DFT results

RPBE gives S diffusion along the coincidence interface of Cu(111) with Al-terminated wurtzite AlN(0001) (surface cell ratio 13:9, misorientation 13.9°, ε1 = -2.2% and ε2 = -2.2% in AlN) (remark: the same calculation in r2SCAN missed its lab check; an idealized interface) a migration energy of the S–vacancy pair on Cu sites along [-101] of 1.04 eV, a migration energy of the S–vacancy pair on Cu sites along [1-21] of 1.04 eV, a barrier to sulfur migration by an interstitial or interstitialcy mechanism along [-101] of 0.46 eV and a barrier to sulfur migration by an interstitial or interstitialcy mechanism along [1-21] of 0.46 eV.